Formula & Space group & Case & Method & Remark & Result \\
\hline
BN & F-43m & C on B's site next to C on B's site, charge +1, spin 1/2, about Cs symmetry & PBEsol on HSE06 geometries & - & total spin population on the B atoms 0.20 electrons; total spin population on the C atoms 0.53 electrons; total spin population on the N atoms 0.27 electrons \\
diamond (C) & - & B–Mg defect pair (BC–MgC), Q = 0, S = 1/2, point group ~Cs & HSE06 & - & total spin population on the B atoms 0.00 electrons; total spin population on the C atoms 0.94 electrons; total spin population on the Mg atoms 0.06 electrons \\
sinoite (Si2N2O) & - & B–N defect pair (BSi–NO), q = +1, S = 1/2, approximately C1 symmetry & HSE06 & - & total spin population on the B atoms 0.00 electrons; total spin population on the N atoms 0.95 electrons; total spin population on the O atoms 0.01 electrons; total spin population on the Si atoms 0.04 electrons \\
4H-SiC & P63mc & B on Si's site next to Cl on C's site, 4H polytype, charge +1, spin 1/2, on the hexagonal site of C and the quasi-cubic site of Si, about C1 symmetry & HSE06 & - & total spin population on the B atoms 0.02 electrons; total spin population on the C atoms 0.27 electrons; total spin population on the Cl atoms 0.02 electrons; total spin population on the Si atoms 0.69 electrons \\
quartz (SiO2) & P3221, #154 & B–Li defect pair (B_Si–Li_i), q = -1, S = 1/2, approximately C1 symmetry & r2SCAN on HSE06 geometries & this charge is never the stable one & total spin population on the B atoms 0.00 electrons; total spin population on the Li atoms 0.18 electrons; total spin population on the O atoms 0.39 electrons; total spin population on the Si atoms 0.42 electrons \\